Simulation summary

Q: What does HISS+SOC give for TaZnLaCaO6 [Cm, #8]?
A: The electron effective mass is 1.61 electron masses.

Q: What does DFT (LDA) give for Cs2KF3 [I4/mmm, #139] (remark: doubtful: it relaxed to a cell whose proportions differ from the given one's by over 8%)?
A: The electron effective mass is 0.58 electron masses.

Q: What does DFT-PBEsol give for Al3P2As [Pmn21] (remark: doubtful)?
A: The electron effective mass is 0.32 electron masses.

Task: estimate the rev-vdW-DF2 result for GaCd2NaSe4 [I-42m, #121].
Answer: electron effective mass 0.11 electron masses